DFT results

Ti₉SnO₂₀ (space group #12) by r2SCAN meta-GGA → electron density-of-states effective mass 4.1 m₀, NC (300 K) 2.1e+20 cm^-3, E_CB2 − E_CB1 0.01 eV, mh 1.9 m₀, hole density-of-states effective mass 2.0 m₀, effective density of states in the valence band at 300 K 7e+19 cm^-3
Na2NiCl5 (space group P21/m) by HSE06 hybrid DFT → maximum absolute site-projected moment within Ni spheres 1.05 μ_B
Y₄PdAg₂Ga (space group #166) by r2SCAN meta-GGA → imaginary part of the interband dielectric function at 3 eV 11, imaginary part of the interband dielectric function at 5 eV 6.8
Gd2HfN3 (space group P-3m1) by r2SCAN meta-GGA → reflectance dip wavelength 600 nm, reflectivity at the dip 6 %
Rb₄CaU₃S₁₂ (space group #229) by HSE06 hybrid DFT → computed bandgap 1.27 eV
Re3N (space group P-6m2) by r2SCAN meta-GGA → bare plasma frequency ωpl 6.29 eV, r.m.s. Fermi speed 6.70 ×10⁵ m/s, figure of merit ρ0λ 8.48 ×10⁻¹⁶ Ω m², minimum plasma frequency 5.74 eV, highest plasma frequency ωp in any direction 7.27 eV, ρλ product along the best axis 6.20 ×10⁻¹⁶ Ω m²
LaLuO₃ (space group #148) by r2SCAN meta-GGA → C11 235 GPa, C12 127 GPa, C13 88.5 GPa, C33 152 GPa, C44 49.2 GPa, C14 7.0 GPa
C₉H₆IN (space group #14) by r²SCAN+rVV10 → EFG Vzz (N) -8.73 ×10²¹ V/m², EFG asymmetry parameter η at the N site 0.23, absolute value of eQV_zz/h at the nitrogen nucleus 4.31 MHz, highest pure quadrupole resonance frequency of nitrogen 3.48 MHz, EFG Vzz (I) 113 ×10²¹ V/m², EFG asymmetry parameter η at the I site 0.10
Cd₃V₄(PO₄)₆ (space group #2) by r²SCAN+U → E_above_hull 0.0 meV per atom, density ρ 4.08 g/cm³
ScZn₅ (space group #12) by r2SCAN meta-GGA → CIELAB lightness L* 79, a* value 2, CIELAB b* 1, chroma C* 2
CsZnMnF6 (space group Imma) by r²SCAN+U → minimum Mn–F interatomic distance 1.87 Å, minimum Zn–F interatomic distance 1.95 Å, minimum Cs–F interatomic distance 3.05 Å
Y6BiSb3Se2 (space group C2/m) by r²SCAN+rVV10 → Y 4d contribution to N(EF) in states per eV per Y atom 0.49, Bi 6s contribution to N(EF) in states per eV per Bi atom 0.003, Bi 6p contribution to N(EF) in states per eV per Bi atom 0.11, Sb 5s contribution to N(EF) in states per eV per Sb atom 0.003, Sb 5p contribution to N(EF) in states per eV per Sb atom 0.088, Se 4p contribution to N(EF) in states per eV per Se atom 0.054
Sr₂RuRhSi₂ (space group #115) by r2SCAN meta-GGA → absolute value of eQV_zz/h at the ruthenium nucleus 51.4 MHz, highest pure quadrupole resonance frequency of ruthenium 15.4 MHz, EFG Vzz (Rh) 5.52 ×10²¹ V/m², EFG asymmetry parameter η at the Rh site 0.00, EFG Vzz (Si) 1.69 ×10²¹ V/m², EFG asymmetry parameter η at the Si site 0.87
Ba₆PdAg (space group #163) by r2SCAN meta-GGA → d(log moment)/d(log volume) 0.04, bulk modulus under hydrostatic loading 12.2 GPa
TlTiSnCl₆ (space group #15) by r²SCAN+U+rVV10 → EFG Vzz (Sn) -6.01 ×10²¹ V/m², EFG asymmetry parameter η at the Sn site 0.93
Sr₂NiBr₆ (space group #14) by r²SCAN+U+rVV10 → mean Bader effective charge QB of Sr 1.61 e, mean Bader effective charge QB of Ni 1.02 e, mean Bader effective charge QB of Br -0.70 e